Calculated properties

| compound | space group | system | theory | remark | result |
|---|---|---|---|---|---|
| B2 RuSi | - | ruthenium-site lead, x_Pb = 25% | PBEsol | - | density of states N(E) averaged over approximately E_F ± 0.4 eV 0.420 states/eV per atom |
| tetragonal TiAu₈ | I4/mmm | - | LDA | - | density of states N(E) averaged over approximately E_F ± 0.4 eV 0.697 states/eV per atom |
| hexagonal TiCrC | P6̄2m | carbon-site germanium (9-fold site), on 1 of 9 sublattice sites | TM | - | density of states N(E) averaged over approximately E_F ± 0.4 eV 0.602 states/eV per atom; spin polarisation near the Fermi level -27.13 %; net spin magnetic moment per cell 8.52 Bohr magnetons; largest atomic spin magnetic moment 1.128 Bohr magnetons |
| orthorhombic ordered Mg₂.₅Zn₀.₅Ag | Pbam | zinc-site nickel, on 1 of 4 sublattice sites | HISS | - | density of states N(E) averaged over approximately E_F ± 0.4 eV 0.254 states/eV per atom |
| tetragonal Sr₂Pt₃InGe₄ | P4̄m2 | neutral platinum antisite on the germanium site (site 2 of 3), supercell of 30 atoms | HSE06 | - | density of states N(E) averaged over approximately E_F ± 0.4 eV 0.342 states/eV per atom |
| PdAl | P213 | Mg substituting for Pd, 6.25% Mg | PBEsol | - | density of states N(E) averaged over approximately E_F ± 0.4 eV 0.181 states/eV per atom |
| orthorhombic TaWSe₃Te | Imm2 | neutral copper at an interstitial site, supercell of 24 atoms | r2SCAN+SOC | - | density of states N(E) averaged over approximately E_F ± 0.4 eV 0.252 states/eV per atom |
| orthorhombic HfRuNiZn | Pmmm | nickel-site lithium, on 1 of 8 sublattice sites | PBEsol | - | density of states N(E) averaged over approximately E_F ± 0.4 eV 0.334 states/eV per atom |
| HfZr2Se2Te4 | Cm | - | rev-vdW-DF2 | - | density of states N(E) averaged over approximately E_F ± 0.4 eV 0.296 states/eV per atom |
| monoclinic PdIn | C2/m | indium-site mercury (next to 5 In and 6 Pd), on 1 of 15 sublattice sites | GAM | - | density of states N(E) averaged over approximately E_F ± 0.4 eV 0.383 states/eV per atom |
| tetragonal CdSn₇O₈ | P4mm | tin-site gold (site 1 of 7), on 1 of 14 sublattice sites | HISS | doubtful: the cells may differ in a second way, such as a distortion that only some of them made, so their differences needn't come from the stated change | density of states N(E) averaged over approximately E_F ± 0.4 eV 0.062 states/eV per atom |
| orthorhombic Au₈Ag₃Al₂ | Cmmm | - | HSE12 | - | density of states N(E) averaged over approximately E_F ± 0.4 eV 0.252 states/eV per atom |